[a mean-field microkinetic model on RPBE//rev-vdW-DF2 (worse than guessing on published processes)] thermally activated atomic layer deposition of CoSi2 on (110)-oriented, Co/Si-terminated CoSi2 via alternating pulses of Co(tmeda)Cl2 (first) and SiH3CH3 (second), doses: 10 Pa for 2 s then 100 Pa for 10 s, with 5 s purges, tmeda: tetramethylethylenediamine (remark: this model missed its lab check; growth from the precursor alone may be false; the model has no sink for the precursor's carbon, so any that stays limits growth; some by-products' volatility is assumed; no growth of CoSi2, with solid SiC favoured; that may be false, as this functional puts deposition too far uphill; not yet steady): net Co atom uptake per ALD cycle at 100 °C = 0.0055 atoms/nm², net Si atom uptake per ALD cycle at 100 °C = 0.011 atoms/nm²